Calculated properties

According to GGA-PBEsol, In5Al3N4Sb4 [R3m, No. 160] has a formation energy per atom of -0.02 eV atom⁻¹.